First-principles data

Hf5C4O (space group R-3m), -3% uniaxial strain along [11-20] by PET-MAD-S 1.6 (machine-learned potential) -> ΔE vs. the undeformed cell 13.07 meV per atom, stress along the uniaxial loading direction (positive for tension) -11.30 GPa
Cu8Pd (space group I4/mmm), uniaxially strained by +2.4% along [001], zero transverse strain by GFN1-xTB (tight binding) -> ΔE vs. the undeformed cell 2.418 meV per atom, stress along the uniaxial loading direction (positive for tension) 2.259 GPa